Q: What does HSE give for Ag_Ga in ZnGaInO₄ (P2/m) (Ga and Zn ordered in rows, charge -1, spin 1/2, about Cs symmetry, nucleus: In with 6 O at 2.16 to 2.23 Å, 3.68 Å from the atom with the most spin) (remark: the isotropic part lacks core polarization)?
A: The principal ¹¹⁵In hyperfine value (smallest in size) is -12.7 MHz, the principal ¹¹⁵In hyperfine value (middle in size) is -14.7 MHz and the principal ¹¹⁵In hyperfine value (largest in size) is -14.9 MHz.